Formula; Symmetry; Case; Functional; Longest Se–neighbour distance in the first coordination sphere [Å]; Volume change [%]
triclinic CaAg₂PbSSe₃; P1; P = 0.5 GPa; DFT (PBEsol); 3.212; -1.410